[LAK] Ta2MoIr3 (Pmc21) (remark: doubtful: it includes the strain energy of another functional's geometry): energy of formation = -0.6 eV per atom
[rMS-RPBEl] Ti6SiC2F6 (#162) (remark: doubtful: it includes the strain energy of another functional's geometry): energy of formation = -1.8 eV per atom
[vdW-DF-cx] Zr3Sn (#59) (remark: doubtful: it includes the strain energy of another functional's geometry): energy of formation = -0.4 eV per atom
[PET-OMat-S+D3(BJ) (machine-learned potential)] BiIn3S6 (P21/m): energy of formation = -0.6 eV per atom
[PET-OMat-S (machine-learned potential)] Hf3ZrMo2Ge4 (#38): energy of formation = -0.6 eV per atom
[revTPSS] Zn3S2Te (#156): energy of formation = -0.5 eV per atom
[DFT-PBEsol] TaNb2Ge2 (P4/mbm): energy of formation = -0.5 eV per atom
[SOGGA] Pt2AgSe3 (#164): energy of formation = -0.3 eV per atom
[PET-OMat-S (machine-learned potential)] TaNbVW (#216): energy of formation = 0.0 eV per atom
[r2SCAN+D3(BJ)] Al2Se5 (C2/m): energy of formation = -0.7 eV per atom
[PET-OMat-S (machine-learned potential)] Hf3ZrNi4Ga2Sb2 (C2): energy of formation = -0.7 eV per atom
[MACE-MPA-0 (machine-learned potential)] V4Pd5 (#139): energy of formation = -0.2 eV per atom